DFT results

Formula & System & Functional & Bond length of the newly formed Ge–O bond in the product state [Å] \\
\hline
Ge(111), with one F on each top Ge atom & etch step (*Ge)3GeF + H2O(g) → (*Ge)3Ge(OH) + HF(g) (H2O replacing F), 1.25 nm² cell & r2SCAN+rVV10 & 1.77 \\